First-principles data

As substituting for N (next to 2 Ga and 2 In) in ordered In0.2Ga0.8N [Imm2] (1-in-15 replacement) was studied in r2SCAN+D3(BJ)-ATM (remark: doubtful: it includes the strain energy of another functional's geometry), where its energy of substitution equals 2.7 eV.
A (110) slab of YScAgZn [F-43m] (7.3 Å thick film) was studied in AM05, where its E_vac − EF equals 2.8 eV.
A15 Nb3Ge [Pm-3n] was studied in r2SCAN, where its lattice parameter a equals 5.147 Å. Measurements on it find a = 5.174 Å (A15, neutron irradiated to 3.4e19 n/cm2, disordered, X-ray diffraction).
Within PBEsol, In5Te2Se2S [R3m] is found to have a mean density of states in a window of roughly ±0.4 eV centred on EF of 0.429 states/eV per atom.
MnCo2PdNi4 [Pmmm] was studied in PBEsol, where its mean atomic volume equals 11 Å3/atom.
A neutral Al vacancy (site 1 of 2) in WAlN2 [P3m1] (32-atom cell, from the pure elements) was studied in r2SCAN+SOC (remark: doubtful: it includes the strain energy of another functional's geometry), where its energy of formation equals 5.4 eV.
Sr substituting for La (site 1 of 2) in La4MnOSe6 [P6_3mc] (1-in-8 replacement) was studied in r2SCAN, where its total spin magnetic moment of the cell equals 9 Bohr magnetons and its largest atomic spin magnetic moment equals 4.324 Bohr magnetons.
Within PBEsol, a thin film exposing the (110) face of SrTcO3 (~10 Å thick, indexed on the ordered crystal's axes, outermost O replaced by Se) is found to have an ionisation energy of 4.4 eV.
A neutral native Mo interstitial in MoCoGe4 [Pmc2_1] (relative to the pure elements, supercell of 24 atoms) was studied in MACE-MPA-0 (machine-learned potential), where its energy of formation equals 1.7 eV.
Within HISS, V2CdCl6 [C2/m] (remark: not the ground state) is found to have an electron effective mass m* of 0.52 m₀.
Within BLYP, Ba2CaNi3Sn3Ge6 [Fmm2] is found to have a mean density of states in a window of roughly ±0.4 eV centred on EF of 0.412 states/eV per atom.
Within r2SCAN, Ta substituting for Nb in NbRuCu [I4mm] (1-in-9 replacement) is found to have a mean density of states in a window of roughly ±0.4 eV centred on EF of 0.619 states/eV per atom.
Within LDA, LaCoC [P42/mmc] is found to have a mean density of states in a window of roughly ±0.4 eV centred on EF of 0.770 states/eV per atom.
In substituting for Ge in Ba2GeAs2 [P2_1/c] (1-in-8 replacement) was studied in N12 (remark: doubtful: it includes the strain energy of another functional's geometry), where its energy of substitution equals 0.7 eV.
Within r2SCAN, the (110) surface of Rh5Cu [C2/m] (6.8 Å film) is found to have a surface energy of 2.6 J m-2.
Within r2SCAN, a (110) slab of FeCoSb4 [P2/m] (11.2 Å thick film) is found to have a mean density of states in a window of roughly ±0.2 eV centred on EF of 0.395 states/eV per atom, a spin polarization near EF of -38.80 % and a largest atomic spin magnetic moment of 2.122 Bohr magnetons.
Within rMS-RPBEl, AgAu3GeSb3 [Pm-3m] is found to have a mean density of states in a window of roughly ±0.4 eV centred on EF of 0.462 states/eV per atom.
Within r2SCAN, a neutral O vacancy (site 1 of 4) in W2ReO9 [Cmmm] (cell size N_atoms = 24) is found to have a mean density of states in a window of roughly ±0.4 eV centred on EF of 0.244 states/eV per atom.
Within HSE06, BaAgSi [P6_3/mmc] is found to have a calculated Eg of 0.0 eV.
VMnRuZn [F-43m] was studied in BEEF-vdW (remark: doubtful), where its mean density of states in a window of roughly ±0.2 eV centred on EF equals 0.757 states/eV per atom, its ⟨vF⟩ equals 2.057 10⁵ m/s, its spin polarization near EF equals -81.33 % and its largest atomic spin magnetic moment equals 2.615 Bohr magnetons.
Within HSE06, Cu substituting for Ta (site 1 of 2) in SrTa4O11 [P6_322] (1-in-8 replacement) is found to have a lattice parameter a of 6.216 Å, a c of 12.16 Å, an average distance from the dopant site to its 6 nearest neighbors of 1.875 Å and a ΔV_atom/V_atom of -2.578 %.
Bi substituting for Te in CsTe [Pbam] (1-in-16 replacement) was studied in HSE06, where its energy of substitution equals 1.1 eV.
Within HSE06, CuBC4N4 [P-43m] is found to have a median of the optical transition energies of 9.537 eV.
Sc3In2AlN6 [P2/m] was studied in MACE-MPA-0 (machine-learned potential), where its bulk modulus equals 193 GPa.